Simulation summary

## gas-phase dissociation SiMe2(SH) → SiMe2 + SH
CCSD(T)//ωB97X-D3(BJ) results
remark: not checked against measurements
D_0: 2.81 eV

## unimolecular gas-phase decomposition of C₂F₅Br to CF₂Br + CF₃, parent molecule: bromopentafluoroethane
PBE0-D3(BJ)//ωB97X-D3(BJ) results
remark: not checked against measurements
D_0: 3.67 eV

## vapor-phase elimination of atomic F from ZrHF to give ZrH
PBE0-D3(BJ)//ωB97X-D3(BJ) results
remark: not checked against measurements; a ground state's spin is unsure
D_0: 6.60 eV

## vapor-phase elimination of atomic F from TaF₅(C₂H₄) to give TaF₄(C₂H₄)
B2GP-PLYP-D3(BJ)//ωB97X-D3(BJ) results
remark: not checked against measurements
D_0: 5.72 eV

## gas-phase dissociation InEtCl2 → InEtCl + Cl
PBE0-D3(BJ)//ωB97X-D3(BJ) results
remark: not checked against measurements
D_0: 3.82 eV

## the gas-phase dissociation AcOnBu → CH3CH2CH2CH2OCO + CH3, parent molecule: butyl acetate
B2GP-PLYP-D3(BJ)//ωB97X-D3(BJ) results
remark: not checked against measurements
D_0: 3.90 eV

## vapor-phase elimination of atomic Cl from NbCl₅(PH₃) to give NbCl₄(PH₃)
B2GP-PLYP-D3(BJ)//ωB97X-D3(BJ) results
remark: not checked against measurements
D_0: 3.06 eV

## gas-phase dissociation 4-NCC6H4NH2 → C7H4N (SMILES N#Cc1cc[c]cc1) + NH2, parent molecule: 4-aminobenzonitrile
PBE0-D3(BJ)//ωB97X-D3(BJ) results
remark: not checked against measurements
D_0: 4.53 eV

## gas-phase dissociation CaMe2 → CaMe + CH3
B2GP-PLYP-D3(BJ)//ωB97X-D3(BJ) results
remark: not checked against measurements
D_0: 2.01 eV

## vapor-phase elimination of atomic H from RhHCl to give RhCl
ωB97M-V//ωB97X-D3(BJ) results
remark: not checked against measurements
D_0: 2.46 eV

## vapor-phase elimination of atomic Cl from SnFCl₂ to give SnFCl
ωB97M-V//ωB97X-D3(BJ) results
remark: not checked against measurements
D_0: 1.72 eV

## vapor-phase elimination of atomic H from SiH(NH₂)₂ to give Si(NH₂)₂
ωB97M-V//ωB97X-D3(BJ) results
remark: not checked against measurements
D_0: 1.56 eV

## vapor-phase elimination of atomic I from InFI₂ to give InFI
PBE0-D3(BJ)//ωB97X-D3(BJ) results
remark: not checked against measurements
D_0: 2.54 eV

## unimolecular gas-phase decomposition of CF₃SO₃H to CF₃SO₂ + OH, parent molecule: trifluoromethanesulfonic acid
CCSD(T)//ωB97X-D3(BJ) results
remark: not checked against measurements
D_0: 3.79 eV

## vapor-phase elimination of atomic F from SiF(OH)₂ to give Si(OH)₂
PBE0-D3(BJ)//ωB97X-D3(BJ) results
remark: not checked against measurements
D_0: 4.56 eV

## gas-phase dissociation Zr(vinyl)Cl3 → ZrCl3 + C2H3
B2GP-PLYP-D3(BJ)//ωB97X-D3(BJ) results
remark: not checked against measurements
D_0: 3.46 eV